Simulation summary

According to SevenNet-l3i5 (machine-learned potential), IrPdTi<sub>2</sub>SiGe [Pm] (1 + 1 superlattice) has a highest zone-centre vibration of the computed cell of 376.6 cm⁻¹.
At the DFT (PBEsol) level, HfAuGa intermetallic [F-43m] shows a highest zone-centre vibration of the computed cell of 176.1 cm⁻¹, a Poisson's ratio (Hill average) of 0.321, a longitudinal speed of sound in a polycrystal of 4.122 km/s, a transverse speed of sound in a polycrystal of 2.117 km/s and an elastic Debye temperature of 261.4 K.
At the SevenNet-0 (machine-learned potential) level, Mo<sub>4</sub>Rh<sub>2</sub>CoNi intermetallic [Pmm2] (1 + 1 superlattice) shows a highest zone-centre vibration of the computed cell of 218.3 cm⁻¹.
According to PET-OMAD-S (machine-learned potential), silver copper zirconium sulfide (AgCuZrS<sub>3</sub>) [Cmcm] has a highest zone-centre vibration of the computed cell of 320.1 cm⁻¹.
At the DFT (PBEsol) level, MgZrNi<sub>4</sub> intermetallic [F-43m] shows a highest zone-centre vibration of the computed cell of 360.4 cm⁻¹, a Poisson's ratio (Hill average) of 0.296, a longitudinal speed of sound in a polycrystal of 6.073 km/s, a transverse speed of sound in a polycrystal of 3.267 km/s and an elastic Debye temperature of 462.4 K.
At the SevenNet-l3i5 (machine-learned potential) level, InAuGeSe<sub>2</sub>S<sub>2</sub> [C2] (1 + 1 superlattice) shows a highest zone-centre vibration of the computed cell of 329.3 cm⁻¹.
According to PET-OMat-S (machine-learned potential), InAgSeS [R3m] (1 + 1 superlattice) has a highest zone-centre vibration of the computed cell of 210.2 cm⁻¹.